compound  space group  case  functional  ionization energy [eV]
LaIrO3  Pnma  (120) surface  DFT (r2SCAN)  3.5